Computed values

TiNb$_6$Be in Pm$\bar{3}$, no. 200 was studied in r2SCAN, where its theoretical band gap equals 0.00 eV.
Within PBE0, Sr$_3$Sm$_2$Zr$_4$F$_{28}$ in P2$_1$/c, no. 14 (remark: 4f levels left out) is found to have a theoretical band gap of 9.03 eV.
Ca2MgBr6 in P-31m was studied in HSE06, where its theoretical band gap equals 5.52 eV.
Li$_3$Ti$_4$O$_9$ in Cm, no. 8 was studied in HSE06, where its theoretical band gap equals 0.00 eV.
Na$_4$Ba$_3$N in P6$_3$/m, no. 176 was studied in HSE06, where its theoretical band gap equals 0.00 eV.
RaSnCl6 in R-3 was studied in HSE06, where its theoretical band gap equals 4.02 eV.
RbTcF$_5$ in C2/c, no. 15 was studied in r2SCAN+rVV10, where its theoretical band gap equals 1.85 eV.
pašavaite (Pd$_3$Pb$_2$Te$_2$) was studied in r2SCAN+rVV10, where its theoretical band gap equals 0.00 eV.
KCl$_3$ in Pm$\bar{3}$n, no. 223 was studied in r2SCAN, where its theoretical band gap equals 0.00 eV.
As measured, CePtSi (I41md) has a band gap of 0 eV (a metal, no gap). CePtSi in P6$_3$/mmc, no. 194 was studied in r2SCAN, where its theoretical band gap equals 0.00 eV.
Tl$_3$V$_2$Br$_9$ in P$\bar{3}$m1, no. 164 was studied in r2SCAN+U+rVV10, where its theoretical band gap equals 1.25 eV.
Li$_4$TiS$_4$ in P$\bar{4}$3m, no. 215 was studied in HSEsol, where its theoretical band gap equals 3.56 eV.
Within HSE06, K$_2$PdBr$_6$ in Fm$\bar{3}$m, no. 225 is found to have a theoretical band gap of 1.16 eV.
Within r2SCAN, Tl$_2$Ni(PO$_4$)(OH) in P2$_1$, no. 4 is found to have a theoretical band gap of 2.40 eV.
CaYAlO4 in I4mm was studied in r2SCAN, where its theoretical band gap equals 4.09 eV.
Re$_3$SiAs$_6$ in R$\bar{3}$m, no. 166 was studied in r2SCAN+rVV10, where its theoretical band gap equals 1.05 eV.
NiScO$_3$ in Cmcm, no. 63 was studied in r2SCAN+U, where its theoretical band gap equals 0.00 eV.
IrTe$_6$Br$_3$ in R$\bar{3}$c, no. 167 was studied in HSE06, where its theoretical band gap equals 1.67 eV.
TbAu₂Si₂ in I4/mmm was studied in r2SCAN (remark: 4f levels left out), where its theoretical band gap equals 0.00 eV.
Within r2SCAN+U, MnAl$_2$SiO$_6$ in C2, no. 5 is found to have a theoretical band gap of 3.18 eV.
Within HSE06, Cs$_2$TiS$_4$ in C2/c, no. 15 is found to have a theoretical band gap of 2.30 eV.
Mn2Fe2O5F3 in Amm2 was studied in r2SCAN+U, where its theoretical band gap equals 0.89 eV.
LaIr in Fm-3m was studied in PBE, where its theoretical band gap equals 0.00 eV.
LiBaIn$_2$Cl$_5$ in P$\bar{4}$2m, no. 111 was studied in r2SCANh, where its theoretical band gap equals 3.75 eV.